DFT results

formula & space group & case & method & V/N [Å^3/atom] \\
\hline
HfSn3Se4S4 & Pm & 4 + 4 superlattice & PBE+D3(BJ) & 24.1 \\